[HSE06+D3] ZrOTe (P4/nmm), two-dimensional crystal, 2-layer stack: average distance from each atom to its closest neighbor = 2.466 Å, thickness t measured between outermost atomic centres = 14.80 Å, average interlayer spacing = 9.082 Å
[PBEsol] Sn2Ge6SeS3Te4 (Pm): atomic volume = 24.1 Å^3/atom
[PBEsol] CdHgTe2 (I-42d), (110) surface, 13.8 Å film: CBM depth below vacuum = 4.33 eV
[r²SCAN+D3(BJ)-ATM] W3S4Te2 (Cm), vanadium incorporated on the tungsten sublattice (next to 5 S and 1 Te), 1 in every 9 substituted: substitution energy = -0.42 eV
[LDA] Y2ScAlO6 (R-3), lead incorporated on the scandium sublattice, 1 in every 4 substituted (remark: doubtful: it includes the strain energy of another functional's geometry): substitution energy = 8.93 eV
[r2SCAN] Cu2C3S3 (P-1), Ag substituting for Cu (site 3 of 3), 1 in 8: substitution energy = 0.26 eV
[r²SCAN+rVV10] Cu2CrS4, gold incorporated on the copper sublattice in a sheet, 1 in every 8 substituted: valence band maximum below the vacuum level = 5.47 eV
[SCAN+rVV10] Mg2MnI6 (P-31m), two-dimensional crystal, 1 monolayer: CBM depth below vacuum = 3.45 eV
[PBEsol] Ca2Mg10AlIn2Ga (C2): E_f = -0.14 eV atom⁻¹
[HSE06] BaS (R-3m), biaxially strained by +0.8% in the (111) plane: computed widest band gap in the vicinity of the Fermi level = 3.075 eV, computed electronic gap between occupied and empty levels = 3.075 eV; vs experimental value: unstrained BaS (rock salt, Fm-3m): band gap = 3.78 eV (indirect)
[PBEsol] Sc3Pd2In4 (P3): average DOS within approximately ±0.4 eV of the Fermi level = 0.433 states/eV per atom
[PBEsol] TaNbNi (Fddd), (100) slab, 5.0 Å thick layer: surface energy per unit area = 2.69 J m⁻²